Calculated properties

With sX-LDA, we obtain for a neutral Zn self-interstitial (Znᵢ) in cubic Zn₄SSe₃ in P-43m (32-atom cell) a calculated maximum gap around the Fermi energy of 1.690 eV and a calculated occupied-unoccupied gap of 0.000 eV.